crystal	case	functional	remark	transition level above valence band of amorphous Si3N4 (+1/0) [eV]
V_O near the interface of SiO₂ and Si₃N₄, with SiO₂ on top	1.5 Å from interface 1 in a-SiO₂, coordinated by 2 Si	HISS	one site in one model; one charge is only metastable; includes a wider rearrangement of the stack; the carrier is trapped on other atoms nearby; the same calculation in HSE06 missed its lab check	-0.61